First-principles data

| Formula | Symmetry | System | Functional | Remark | Formation energy per atom [eV per atom] | lab value |
|---|---|---|---|---|---|---|
| Br4K2Te | I4/mmm | - | r2SCAN | - | -1.38 | - |
| manganese chromium aluminum boride Mn3CrAl4B4 | Cm | - | PET-OMat-S (machine-learned potential) | - | -0.39 | - |
| zirconium palladium aluminum antimonide Zr2Pd2AlSb | I-42d | - | SevenNet-l3i5 (machine-learned potential) | - | -0.79 | - |
| At2Br | C2 | freestanding sheet, 1L | LDA | - | -0.27 | - |
| magnesium cadmium platinum silicide MgCd3Pt6Si2 | R3m | - | SevenNet-0 (machine-learned potential) | - | -0.60 | - |
| Ba3SrNb2O9 | P-3m1 | - | SevenNet-l3i5 (machine-learned potential) | - | -2.84 | - |
| Ta4W3 intermetallic | Cm | - | r2SCAN | - | -0.08 | - |
| calcium yttrium nickel arsenide CaYNi2As2 | P-3m1 | - | PET-OMat-S (machine-learned potential) | - | -0.95 | - |
| hafnium cobalt germanide Hf2CoGe2 | P4/mbm | - | r2SCAN | - | -0.55 | - |
| NiBiO4 | I41md | - | PBEsol | - | -0.78 | - |
| Pd5Au4Bi intermetallic | P4/mmm | - | MS-B86bl | doubtful: it includes the strain energy of another functional's geometry | -0.11 | - |
| benitoite-type BaO9Si4 | - | - | LDA | doubtful: it includes the strain energy of another functional's geometry | -3.16 | - |
| NbWMo3 intermetallic | I4mm | - | PET-OMat-S (machine-learned potential) | - | -0.05 | - |
| Pd2Sn intermetallic | P-62m | - | LDA | doubtful: it includes the strain energy of another functional's geometry | -0.54 | - |
| C8Mo3Si5 | R3m | - | LDA | doubtful: it includes the strain energy of another functional's geometry | 0.16 | - |
| YScAg4 intermetallic | Cmmm | - | MACE-MPA-0 (machine-learned potential) | - | -0.31 | - |
| Ba3HfZrO7 | Cmcm | - | SCAN | doubtful: it includes the strain energy of another functional's geometry | -3.60 | - |
| lanthanum zirconium nickel germanide LaZrNi2Ge2 | P-3m1 | - | PBEsol | - | -0.81 | - |
| WPd2 intermetallic | I4/mmm | - | PET-MAD-S 1.6 (machine-learned potential) | - | 0.02 | - |
| SSe5Sn2Ta | Cm | - | PET-OMat-S (machine-learned potential) | doubtful: it includes the strain energy of another functional's geometry | -0.47 | - |
| barium hafnium arsenide BaHfAs2 | P6_3/mmc | - | r2SCAN | - | -1.29 | - |
| PdRb2SSe | Imm2 | - | r2SCAN | - | -1.06 | - |
| sodium platinum sulfide Na2PtS2 | Immm | - | r²SCAN+D3(BJ)-ATM | - | -1.08 | - |
| Lu2Po6Rb3Sc | C2/m | - | HSE06 | - | -1.26 | - |
| CoMoRh4RuTa | Amm2 | - | PBEsol | - | -0.34 | - |
| rubidium actinium osmium oxide Rb2AcOsO6 | Fm-3m | - | SevenNet-l3i5 (machine-learned potential) | - | -1.85 | - |
| Mg3N2 | Ia-3 | - | r2SCAN | - | -0.92 | formation enthalpy = -461.5 kJ/mol (cubic, 298 K) |
| hafnium zirconium tungsten carbide HfZrW2C4 | C2/m | - | HSE06 | doubtful: it includes the strain energy of another functional's geometry | -0.49 | - |
| hafnium nickel silicide Hf2NiSi2 | P4/mbm | - | MS-B86bl | - | -0.75 | - |
| ScPtAg intermetallic | P4/nmm | - | r2SCAN | - | -0.77 | - |
| barium strontium platinum oxide BaSrPtO3 | C2/m | - | MACE-MPA-0 (machine-learned potential) | - | -2.11 | - |
| chromium tungsten molybdenum nitride Cr2WMoN4 | P-6m2 | - | PBEsol | - | -0.60 | - |